First-principles data

Formula  Symmetry  System  Theory  Computed band gap [eV]
Co2FeNi3  P4mm  -  r²SCAN  0.00
ordered CdTe0.25S0.75  P-43m  -  HSE06@PBE  1.45
SnGeS2  P21/m  -  HSE06@PBE  1.29
(11-20)-oriented CCaFKO3 surface  P-6m2  t_film = 5.2 Å  HSE06  5.39